Calculated properties

* gaseous Mg(NH2)(OiPr), name: amido(isopropoxo)magnesium: ωB97M-V//ωB97X-D3(BJ) Mg 3s character of the excess-electron orbital in the relaxed anion 54 %, residual weight of the relaxed anion's extra-electron orbital after projecting out the occupied free-atom shells 36 %, root-mean-square (RMS) radius of the orbital occupied by the extra electron in the geometry-optimized anion 2.8 Å
* gaseous MgEt(NH2), name: amido(ethyl)magnesium: ωB97M-V//ωB97X-D3(BJ) Mg 3s character of the excess-electron orbital in the relaxed anion 44 %, C 2p character of the excess-electron orbital in the relaxed anion 7 %, residual weight of the relaxed anion's extra-electron orbital after projecting out the occupied free-atom shells 41 %, root-mean-square (RMS) radius of the orbital occupied by the extra electron in the geometry-optimized anion 3.0 Å
* gaseous Mg(OAc)2, name: bis(acetato)magnesium: ωB97M-V//ωB97X-D3(BJ) (remark: the ion is at best metastable) Mg 3s character of the excess-electron orbital in the relaxed anion 52 %, O 2p character of the excess-electron orbital in the relaxed anion 5 %, residual weight of the relaxed anion's extra-electron orbital after projecting out the occupied free-atom shells 39 %, root-mean-square (RMS) radius of the orbital occupied by the extra electron in the geometry-optimized anion 2.8 Å
* gaseous MgCl(NMe2), name: chloro(dimethylamido)magnesium: ωB97M-V//ωB97X-D3(BJ) Mg 3s character of the excess-electron orbital in the relaxed anion 59 %, Cl 3p character of the excess-electron orbital in the relaxed anion 5 %, residual weight of the relaxed anion's extra-electron orbital after projecting out the occupied free-atom shells 27 %, root-mean-square (RMS) radius of the orbital occupied by the extra electron in the geometry-optimized anion 2.4 Å